First-principles data

AlN (wurtzite), La content 4.17% of cation sites, stress-free, Al$_{46}$La$_2$N$_{48}$ SQS supercell, one configuration, monodomain
functional: DFT-LDA
remark: not checked against measurements
e33: 1.71 C m⁻²
e31: -0.65 C m⁻²
e15: -0.47 C m⁻²
effective piezoelectric stress coefficient e$_{31}$,f of a clamped film: -1.21 C m⁻²

GaN (wurtzite), Mg content 12.5% and Mo content 4.17% of cation sites, stress-free, Ga$_{40}$Mg$_6$Mo$_2$N$_{48}$ SQS supercell, one configuration, monodomain
functional: HSE
remark: not checked against measurements
e33: 0.90 C m⁻²
e31: -0.38 C m⁻²
e15: -0.24 C m⁻²
effective piezoelectric stress coefficient e$_{31}$,f of a clamped film: -0.64 C m⁻²

ZnO (wurtzite), Li content 16.7% and Al content 16.7% of cation sites, stress-free, Zn$_{32}$Li$_8$Al$_8$O$_{48}$ SQS supercell, one configuration, monodomain
functional: DFT-LDA
remark: not checked against measurements
e33: 1.35 C m⁻²
e31: -0.58 C m⁻²
e15: -0.51 C m⁻²
effective piezoelectric stress coefficient e$_{31}$,f of a clamped film: -1.25 C m⁻²

gadolinium- and cerium-doped Pca2_1 ZrO$_2$ with the two dopants on 6.25% and 3.12% of the cation sites respectively and 1.56% of the O sites vacant for charge compensation, fully relaxed, one Zr$_{29}$Gd$_2$CeO$_{63}$ special quasirandom structure (SQS), single-domain, x_1 along the long axis and x_3 along P, with P referenced to fluorite
functional: HSE
remark: not checked against measurements
e33: -1.21 C m⁻²
e31: -1.53 C m⁻²
e32: -1.63 C m⁻²
e15: -0.20 C m⁻²
e24: 0.66 C m⁻²

GaN (wurtzite), Ca content 12.5% and Si content 12.5% of cation sites, stress-free, Ga$_{36}$Ca$_6$Si$_6$N$_{48}$ SQS supercell, one configuration, monodomain
functional: r2SCAN+rVV10
remark: not checked against measurements
e33: 0.86 C m⁻²
e31: -0.37 C m⁻²
e15: -0.34 C m⁻²
effective piezoelectric stress coefficient e$_{31}$,f of a clamped film: -0.65 C m⁻²

GaN (wurtzite), Be content 25% and Si content 25% of cation sites, stress-free, Ga$_{24}$Be$_{12}$Si$_{12}$N$_{48}$ SQS supercell, one configuration, monodomain
functional: r2SCAN+rVV10
remark: not checked against measurements
e33: 0.54 C m⁻²
e31: -0.23 C m⁻²
e15: -0.15 C m⁻²
effective piezoelectric stress coefficient e$_{31}$,f of a clamped film: -0.35 C m⁻²

Gd-doped polar orthorhombic Hf$_{0.5}$Zr$_{0.5}$O$_2$ (Pca2₁) with Gd on 12.5% of cation sites and charge-compensating vacancies on 3.12% of O sites, fully relaxed, one Hf$_{14}$Zr$_{14}$Gd$_4$O$_{62}$ special quasirandom structure (SQS), single-domain, x_1 along the long axis and x_3 along P, with P referenced to fluorite
functional: HSE
remark: not checked against measurements
e33: -0.58 C m⁻²
e31: -0.40 C m⁻²
e32: -1.05 C m⁻²
e15: 0.13 C m⁻²
e24: 0.64 C m⁻²

ZnO (wurtzite), Na content 4.17% and In content 4.17% of cation sites, stress-free, Zn$_{44}$Na$_2$In$_2$O$_{48}$ SQS supercell, one configuration, monodomain
functional: DFT-LDA
remark: not checked against measurements
e33: 1.40 C m⁻²
e31: -0.68 C m⁻²
e15: -0.53 C m⁻²
effective piezoelectric stress coefficient e$_{31}$,f of a clamped film: -1.45 C m⁻²

Sr-doped polar orthorhombic ZrO$_2$ (Pca2₁) with Sr on 3.12% of cation sites and charge-compensating vacancies on 1.56% of O sites, single-domain (111) epitaxial film at 0% in-plane biaxial strain, single Zr$_{31}$SrO$_{63}$ SQS, 1 ∥ long axis, 3 ∥ polarization defined relative to the fluorite phase
functional: GGA-PBEsol
remark: not checked against measurements
e33: -1.49 C m⁻²
e31: -1.38 C m⁻²
e32: -1.84 C m⁻²
e15: -0.24 C m⁻²
e24: 0.70 C m⁻²

wurtzite GaN with B on 8.33% of the cation sites, (0001) film at -3% biaxial strain, one quasi-random Ga44B4N48 cell, single domain
functional: DFT-LDA
remark: not checked against measurements; functionals disagree widely
e33: 0.29 C m⁻²

Al$_{0.83}$Sc$_{0.17}$N (wurtzite), Y content 12.5% of cation sites, stress-free, Al$_{34}$Sc$_8$Y$_6$N$_{48}$ SQS supercell, one configuration, monodomain
functional: r2SCAN+rVV10
remark: not checked against measurements
e33: 2.27 C m⁻²
e31: -0.74 C m⁻²
e15: -0.31 C m⁻²
effective piezoelectric stress coefficient e$_{31}$,f of a clamped film: -2.00 C m⁻²

AlN (wurtzite), In content 8.33% and Y content 8.33% of cation sites, stress-free, Al$_{40}$In$_4$Y$_4$N$_{48}$ SQS supercell, one configuration, monodomain
functional: GGA-PBEsol
remark: not checked against measurements
e33: 1.61 C m⁻²
e31: -0.65 C m⁻²
e15: -0.39 C m⁻²
effective piezoelectric stress coefficient e$_{31}$,f of a clamped film: -1.24 C m⁻²

wurtzite GaN with Li on 4.17% of the cation sites and Hf on 8.33% of the cation sites, stress-free, one quasi-random Ga42Hf4Li2N48 cell, single domain
functional: HSE
remark: not checked against measurements
e33: 1.00 C m⁻²
e31: -0.43 C m⁻²
e15: -0.27 C m⁻²
effective piezoelectric stress coefficient e$_{31}$,f of a clamped film: -0.74 C m⁻²

AlN (wurtzite), Mg content 16.7% and Si content 16.7% of cation sites, (0001) film, -2% biaxial strain, one Al$_{32}$Mg$_8$Si$_8$N$_{48}$ SQS, single-domain
functional: GGA-PBEsol
remark: not checked against measurements
e33: 1.15 C m⁻²
e31: -0.73 C m⁻²
e15: -0.49 C m⁻²
effective piezoelectric stress coefficient e$_{31}$,f of a clamped film: -1.06 C m⁻²

wurtzite ZnO with tin substituted on 4.17% of cation sites and a compensating cation-vacancy concentration of 4.17% of cation sites, stress-free, Zn$_{44}$Sn$_2$O$_{48}$ SQS supercell, one configuration, monodomain
functional: HSE
remark: not checked against measurements
e33: 1.78 C m⁻²
e31: -0.35 C m⁻²
e15: -0.39 C m⁻²
effective piezoelectric stress coefficient e$_{31}$,f of a clamped film: -1.40 C m⁻²

wurtzite Al$_{0.75}$Sc$_{0.25}$N with silicon substituted on 6.25% of cation sites and a compensating cation-vacancy concentration of 2.08% of cation sites, (0001) film, +2% biaxial strain, one Al$_{32}$Sc$_{12}$Si$_3$N$_{48}$ SQS, single-domain
functional: r²SCAN
remark: not checked against measurements
e33: 2.73 C m⁻²
e31: -0.47 C m⁻²
e15: -0.12 C m⁻²
effective piezoelectric stress coefficient e$_{31}$,f of a clamped film: -2.03 C m⁻²